{"compound": "silver mercury gallium selenide Ag₃Hg₂Ga₃Se₈", "space_group": "P2", "method": "r2SCAN+rVV10", "net magnetic moment μ [Bohr magnetons per atom]": 0.00}
{"compound": "lithium beryllium phosphide Li₄BeP₂", "space_group": "P4̄m2", "method": "DFT (r2SCAN)", "electron band mass [m0]": 0.61}
{"compound": "cesium lithium scandium chloride Cs₂LiScCl₆", "space_group": "Fm3̄m", "method": "r2SCAN+rVV10", "crystal density [g/cc]": 3.35, "energy above the lowest-energy combination of other phases [meV atom⁻¹]": -21, "atomization energy per atom [eV per atom]": 3.99}
{"compound": "ThPtAg intermetallic", "space_group": "P6̄m2", "method": "DFT (r2SCAN)", "net magnetic moment μ [Bohr magnetons per atom]": 0.00}
{"compound": "Sr2N", "space_group": "R-3m", "method": "DFT (r2SCAN)", "minimum plasma frequency over polarization directions [eV]": 0.95, "solar absorption efficiency of a flat surface [%]": 69, "T_vis (daylight, 200 nm thick film) [%]": 2}
{"compound": "MgCuIn intermetallic", "space_group": "P6̄2m", "method": "DFT (r2SCAN)", "energy above the lowest-energy combination of other phases [meV atom⁻¹]": 30, "Fermi-level density of states [per eV per atom]": 0.28}
{"compound": "lithium scandium tantalum oxide Li₅Sc₂TaO₈", "space_group": "C2", "method": "hybrid DFT (HSE06)", "V/N [Å³/atom]": 9.7}
{"compound": "SnGeSe2", "space_group": "Pmc21", "method": "r2SCAN+rVV10", "crystal density [g/cc]": 5.73, "energy above the lowest-energy combination of other phases [meV atom⁻¹]": 21, "atomization energy per atom [eV per atom]": 3.57}
{"compound": "rubidium scandium bromide RbScBr₃", "space_group": "P6₃/mmc", "method": "r2SCAN+rVV10", "formation energy per atom [eV per atom]": -1.88}
{"compound": "AsTeI", "space_group": "P3m1", "method": "hybrid DFT (HSE06)", "calculated band gap [eV]": 1.39}
{"compound": "potassium platinum hydride K₂PtH₆", "space_group": "Fm3̄m", "method": "r2SCANh", "net magnetic moment μ [Bohr magnetons per atom]": 0.00}
{"compound": "Cs2Se", "space_group": "Pnma", "method": "DFT (r2SCAN)", "formation energy per atom [eV per atom]": -1.28}